{"compound": "gas-phase dissociation GeF4(PH3)⁺ (in loosely held pieces) → GeF3(PH3) + F⁺", "method": "ωB97M-V//ωB97X-D3(BJ)", "remark": "not checked against measurements", "E_diss at 0 K [eV]": 12.86}